First-principles data

When missing O atom with N added, near the boundary of amorphous SiO2 on amorphous InGaZnO4 (within non-crystalline InGaZnO4, 1.2 Å from interface no. 2) is calculated with TASK (remark: one site in one model; a metastable level in HSE06; the glass itself may hold the carrier; includes a wider rearrangement of the stack; the same calculation in HSE06 missed its lab check), the (+2/+1) charge transition level above the VBM of amorphous InGaZnO4 is 0.60 eV.

We ran r2SCAN on O_i near the a-Al2O3/a-InGaZnO4 interface (5.0 Å from interface 2 in a-Al2O3, coordinated by 2 Al and 1 O in the 0 charge state and by 3 Al in the -2 charge state) (remark: one site in one model; the same calculation in HSE06 missed its lab check) and found that its (0/-2) charge transition level above the VBM of amorphous InGaZnO4 is 1.23 eV.